According to r2SCAN, B on N's site in BN (F-43m) (charge +4, C3v symmetry) has a ⟨d(B–N)⟩ over 3 N neighbors of the defect B of 1.580 Å and a net spin magnetic moment of 0 Bohr magnetons. At the HSE06 at r2SCAN's lattice level, the sulfur-boron pair (S_N–B_Al) in aluminum nitride (charge +1, Cs symmetry) shows a ⟨d(B–N)⟩ over 3 N neighbors of the defect B of 1.601 Å.